Formula & Symmetry & Method & Result & experiment \\
\hline
stannite Cu2ZnSiS4 & I-42m & PBEsol & lowest optical phonon at the zone centre (negative if imaginary) 82.33 cm⁻¹; mean lattice thermal conductivity at 300 K 9.836 W/(m K); lattice thermal conductivity across the c axis at 300 K 9.894 W/(m K); lattice thermal conductivity along the c axis at 300 K 9.720 W/(m K); mean lattice thermal conductivity at 300 K with a single isotope of each element 9.976 W/(m K) & - \\
SrCO$_3$ (strontium carbonate) & R3m & PBEsol & static dielectric constant 8.6 & SrCO3 (Pnma): static permittivity = 8.9 \\